DFT results

Compound; Functional; Remark; Result
ZrSSe/SiH vdW heterojunction; HSE06 with r2SCAN's spin-orbit shift; unreliable, as it has next to no gap; "calculated band gap Eg of SiH 2.91 eV; calculated band gap Eg of ZrSSe 1.38 eV"
SiH/BiTeI vdW heterojunction; HSE06 with r2SCAN's spin-orbit shift; -; "calculated band gap Eg of BiTeI 1.17 eV; calculated band gap Eg of SiH 2.91 eV"